With rSCAN, we obtain for CsKGe2I6 (R3m) (remark: doubtful: it includes the strain energy of another functional's geometry) an energy of mixing from CsGeI3 and KGeI3 in the R3m structure of 1.238 meV/atom.